Simulation summary

formula; space group; method; result
Tl2AgNpCl8; P2/m; r²SCAN+U; net magnetic moment μ 0.00 μ_B/atom
C15 PrFe2; Fd-3m; r2SCAN; "Pr-5d N(EF) per eV per Pr atom 0.43; Fe-3d N(EF) per eV per Fe atom 0.84"
zinc silicate phase II; -; r²SCAN shifted to the HSE06 gap; "direct optical absorption onset E_onset at 1 μm⁻¹ 4.99 eV; computed onset–gap separation (E_onset − E_gap) 0.25 eV; direct optical absorption onset E_onset at 10 μm⁻¹ 5.87 eV; linear absorption coefficient (direct transitions, 589 nm) 0.00 per μm; ideal solar cell efficiency for a 0.5 μm thick absorber with direct absorption only 0.0 %"
YNi4Ga; P-6m2; r2SCAN; "perceptual lightness L* 82; a* 2; b* value 7; colour coordinate C* (CIELAB) 8"
KTlBe2F8; C2/m; r2SCAN; cell volume per atom 14.6 Å3/atom
Pd4PtAu4; I4/mmm; r2SCAN; "⟨V_Bader⟩(Pd) 14.9 Å^3; ⟨V_Bader⟩(Pt) 17.0 Å^3; ⟨V_Bader⟩(Au) 17.0 Å^3"
V8Ga41; R-3; r2SCAN; "mean Bader charge on vanadium atoms 0.74 e; mean Bader charge on gallium atoms -0.14 e"
Ca3Ni4Ga7; C2/m; r2SCAN; "real dielectric function ε1(633 nm) -8.1; imaginary dielectric function ε2(633 nm) 20"